Computed values

Task: estimate the DFT-r2SCAN result for Pd5CuZn4 (space group P4/mmm, No. 123).
Answer: intensity reflection coefficient at 450 nm 51 %, intensity reflection coefficient at 550 nm 56 %, intensity reflection coefficient at 633 nm 64 % and intensity reflection coefficient at 650 nm 65 %

Q: What does DFT-r2SCAN give for Sr2Rh4ZnGa3 (space group P-4m2)?
A: The intensity reflection coefficient at 450 nm is 54 %, the intensity reflection coefficient at 550 nm is 58 %, the intensity reflection coefficient at 633 nm is 59 % and the intensity reflection coefficient at 650 nm is 59 %.

Task: estimate the DFT-r2SCAN result for ordered Zr0.5Ti0.5B2 (space group P6/mmm, No. 191).
Answer: intensity reflection coefficient at 450 nm 50 %, intensity reflection coefficient at 550 nm 55 %, intensity reflection coefficient at 633 nm 56 % and intensity reflection coefficient at 650 nm 56 %

Task: estimate the DFT-r2SCAN result for Ta4FeRu3 (space group I4/mmm).
Answer: intensity reflection coefficient at 450 nm 54 %, intensity reflection coefficient at 550 nm 53 %, intensity reflection coefficient at 633 nm 50 % and intensity reflection coefficient at 650 nm 50 %

Q: What does DFT-r2SCAN give for Ti2Co3Ge (space group P6_3/mmc, No. 194)?
A: The intensity reflection coefficient at 450 nm is 60 %, the intensity reflection coefficient at 550 nm is 58 %, the intensity reflection coefficient at 633 nm is 57 % and the intensity reflection coefficient at 650 nm is 57 %.

Task: estimate the DFT-r2SCAN result for Cu3Ag (space group P-1, No. 2).
Answer: intensity reflection coefficient at 450 nm 56 %, intensity reflection coefficient at 550 nm 67 %, intensity reflection coefficient at 633 nm 76 % and intensity reflection coefficient at 650 nm 79 %

Task: estimate the DFT-r2SCAN result for YAu2In2 (space group Pmmn, No. 59).
Answer: intensity reflection coefficient at 450 nm 55 %, intensity reflection coefficient at 550 nm 66 %, intensity reflection coefficient at 633 nm 65 % and intensity reflection coefficient at 650 nm 65 %

Q: What does DFT-r2SCAN give for HoMn2 (space group Fd-3m, No. 227)?
A: The intensity reflection coefficient at 450 nm is 48 %, the intensity reflection coefficient at 550 nm is 49 %, the intensity reflection coefficient at 633 nm is 53 % and the intensity reflection coefficient at 650 nm is 54 %.

Q: What does DFT-r2SCAN give for La2Cu2Al (space group C2/c)?
A: The intensity reflection coefficient at 450 nm is 54 %, the intensity reflection coefficient at 550 nm is 62 %, the intensity reflection coefficient at 633 nm is 64 % and the intensity reflection coefficient at 650 nm is 64 %.

Task: estimate the r2SCAN+U result for Ni2F5 (space group C2/m, No. 12).
Answer: intensity reflection coefficient at 450 nm 6 %, intensity reflection coefficient at 550 nm 14 %, intensity reflection coefficient at 633 nm 25 % and intensity reflection coefficient at 650 nm 27 %

Task: estimate the DFT-r2SCAN result for P (space group Imma, No. 74).
Answer: intensity reflection coefficient at 450 nm 62 %, intensity reflection coefficient at 550 nm 65 %, intensity reflection coefficient at 633 nm 63 % and intensity reflection coefficient at 650 nm 62 %

Task: estimate the DFT-r2SCAN result for Ir3Au2In8 (space group Cmmm).
Answer: intensity reflection coefficient at 450 nm 48 %, intensity reflection coefficient at 550 nm 50 %, intensity reflection coefficient at 633 nm 54 % and intensity reflection coefficient at 650 nm 55 %

Task: estimate the DFT-r2SCAN result for LaRh2Cu4 (space group I4/mmm, No. 139).
Answer: intensity reflection coefficient at 450 nm 50 %, intensity reflection coefficient at 550 nm 54 %, intensity reflection coefficient at 633 nm 57 % and intensity reflection coefficient at 650 nm 57 %

Task: estimate the DFT-r2SCAN result for ScPt (space group Cmcm).
Answer: intensity reflection coefficient at 450 nm 52 %, intensity reflection coefficient at 550 nm 50 %, intensity reflection coefficient at 633 nm 53 % and intensity reflection coefficient at 650 nm 53 %

Task: estimate the DFT-r2SCAN result for Hf2CuAl (space group Amm2, No. 38).
Answer: intensity reflection coefficient at 450 nm 38 %, intensity reflection coefficient at 550 nm 45 %, intensity reflection coefficient at 633 nm 48 % and intensity reflection coefficient at 650 nm 49 %

Task: estimate the DFT-r2SCAN result for Nb4C2BiS (space group P-6m2, No. 187).
Answer: intensity reflection coefficient at 450 nm 48 %, intensity reflection coefficient at 550 nm 58 %, intensity reflection coefficient at 633 nm 63 % and intensity reflection coefficient at 650 nm 64 %